First-principles data

[TeO(C2O4)(OH)3]− in water (distorted octahedral, singlet, ligand bound by 2 carboxyl O; ligand, in any protonation state: oxalate) was studied in ωB97M-V/SMD//B3LYP-D4 with no outer waters, where its intrinsic atomic orbital charge on Te equals 2.78 e, its intrinsic atomic orbital charge on the oxalate ligand equals -1.29 e, its intrinsic atomic orbital charge on the oxo ligand equals -1.10 e, its mean intrinsic atomic orbital charge per hydroxide ligand equals -0.47 e and its intrinsic atomic orbital charge on the most positive H equals 0.420 e. Within ωB97M-V/SMD//B3LYP-D4 with no outer waters, [TeO2(OH)4]²⁻(aq) (octahedrally coordinated, singlet spin state) is found to have an intrinsic atomic orbital charge on Te of 2.75 e, a mean intrinsic atomic orbital charge per hydroxide ligand of -0.58 e, a mean intrinsic atomic orbital charge per oxo ligand of -1.21 e and an intrinsic atomic orbital charge on the most positive H of 0.387 e.